{"compound": "Ba₆NaSc", "space_group": "P6̄m2", "system": "neutral Na on the Ba site (site 1 of 2), pure-element reservoirs, 24-atom supercell", "method": "PBE", "formation enthalpy [eV]": 0.04}
{"compound": "BN", "space_group": "P6̄m2", "system": "neutral B monovacancy (site 2 of 2), N-rich environment, 36 atoms per supercell", "method": "SevenNet-l3i5 (machine-learned potential)", "remark": "doubtful: it includes the strain energy of another functional's geometry", "formation enthalpy [eV]": 7.59}
{"compound": "Ge₃Pb₂Sn", "space_group": "I4̄m2", "system": "neutral Pb monovacancy, pure-element reservoirs, 30-atom supercell", "method": "r2SCAN+SOC", "remark": "doubtful: it includes the strain energy of another functional's geometry", "formation enthalpy [eV]": 2.13}
{"compound": "Ge₉Sn", "space_group": "Cm", "system": "neutral Ge monovacancy (site 6 of 9), Sn-rich environment, 30 atoms per supercell", "method": "PBE", "remark": "doubtful", "formation enthalpy [eV]": 2.33}
{"compound": "Be₃O₃SeZn", "space_group": "Pm", "system": "neutral Zn self-interstitial, pure-element reservoirs, 32-atom supercell", "method": "PET-MAD-S 1.6 (machine-learned potential)", "formation enthalpy [eV]": 2.04}
{"compound": "Ag₂AlGaTe₄", "space_group": "I4̄", "system": "neutral Ag monovacancy (site 2 of 2), pure-element reservoirs, 32-atom supercell", "method": "r²SCAN", "formation enthalpy [eV]": 0.84}
{"compound": "O₈ScSi₂Ta", "space_group": "I4̄m2", "system": "neutral Si monovacancy (site 1 of 2), pure-element reservoirs, 36-atom supercell", "method": "PBE", "formation enthalpy [eV]": 11.53}
{"compound": "SeTeW", "space_group": "P3̄m1", "system": "neutral Se on the W site, pure-element reservoirs, 24-atom supercell", "method": "r2SCAN+rVV10", "remark": "doubtful: it includes the strain energy of another functional's geometry", "formation enthalpy [eV]": 3.76}
{"compound": "Os4Cd3Si3", "space_group": "C2/m", "system": "neutral Cd-on-Os antisite (next to 5 Cd, 4 Os and 4 Si), 30-atom cell, from the pure elements", "method": "PBEsol", "formation enthalpy [eV]": -0.09}
{"compound": "Mg6ZnO7", "space_group": "C2/m", "system": "neutral Mg vacancy (site 2 of 3), 42-atom cell, from the pure elements", "method": "PET-OMat-S (machine-learned potential)", "formation enthalpy [eV]": 7.82}
{"compound": "Li4Mg2SiSn", "space_group": "Cmm2", "system": "neutral Mg-on-Li antisite (site 1 of 5), 32-atom cell, from the pure elements", "method": "PBEsol", "formation enthalpy [eV]": 0.86}
{"compound": "Cl₈Li₂MnNa₄", "space_group": "I4/mmm", "system": "neutral Li on the Na site, pure-element reservoirs, 30-atom supercell", "method": "SevenNet-0 (machine-learned potential)", "formation enthalpy [eV]": 0.05}
{"compound": "Zr3CN2", "space_group": "P-1", "system": "neutral Zr vacancy (next to 2 C and 4 N), 24-atom cell, from the pure elements", "method": "r²SCAN", "remark": "doubtful: it includes the strain energy of another functional's geometry", "formation enthalpy [eV]": 4.77}
{"compound": "CaGaGe", "space_group": "P6₃/mmc", "system": "neutral Ca monovacancy (next to 6 Ge), pure-element reservoirs, 36-atom supercell", "method": "PBE", "remark": "doubtful: it includes the strain energy of another functional's geometry", "formation enthalpy [eV]": 2.28}
{"compound": "O₄TaW", "space_group": "Cmmm", "system": "neutral W on the Ta site, pure-element reservoirs, 24-atom supercell", "method": "LAK", "remark": "doubtful: it includes the strain energy of another functional's geometry", "formation enthalpy [eV]": 1.20}
{"compound": "CoNiCu", "space_group": "P3m1", "system": "neutral Co vacancy, 27-atom cell, from the pure elements", "method": "PET-OMat-S (machine-learned potential)", "formation enthalpy [eV]": 1.44}
{"compound": "MgZnO2", "space_group": "R-3m", "system": "neutral Mg vacancy, 28-atom cell, from the pure elements", "method": "PBE", "formation enthalpy [eV]": 7.00}
{"compound": "CdMgO₄Zn₂", "space_group": "P3m1", "system": "neutral O monovacancy (site 3 of 8), pure-element reservoirs, 48-atom supercell", "method": "MACE-MPA-0+D3(BJ) (machine-learned potential)", "formation enthalpy [eV]": 4.42}
{"compound": "BiGeS₄Sb", "space_group": "R3m", "system": "neutral Bi on the Ge site, pure-element reservoirs, 28-atom supercell", "method": "vdW-DF-C09", "remark": "doubtful: it includes the strain energy of another functional's geometry", "formation enthalpy [eV]": 0.07}
{"compound": "MoN₂Zr", "space_group": "P6̄", "system": "neutral Zr monovacancy (3-fold site), pure-element reservoirs, 36-atom supercell", "method": "r²SCAN", "remark": "doubtful: it includes the strain energy of another functional's geometry", "formation enthalpy [eV]": 4.70}
{"compound": "SSeZr", "space_group": "P6₃mc", "system": "neutral Zr self-interstitial, pure-element reservoirs, 24-atom supercell", "method": "r2SCAN+rVV10", "remark": "doubtful: it includes the strain energy of another functional's geometry", "formation enthalpy [eV]": -3.89}
{"compound": "Zn3SiGe2N6", "space_group": "C2/m", "system": "neutral Zn vacancy (site 1 of 2), 36-atom cell, from the pure elements", "method": "LDA", "remark": "doubtful: it includes the strain energy of another functional's geometry", "formation enthalpy [eV]": 2.20}
{"compound": "N₇Ti₄Zr₃", "space_group": "C2/m", "system": "neutral Zr on the Ti site (site 1 of 2), pure-element reservoirs, 42-atom supercell", "method": "PBEsol", "formation enthalpy [eV]": 0.01}
{"compound": "pyrite-type PtSb₂", "space_group": "Pa3̄", "system": "neutral N at an interstitial site, Sb-rich environment, 24 atoms per supercell", "method": "PET-MAD-S 1.6 (machine-learned potential)", "formation enthalpy [eV]": 3.46}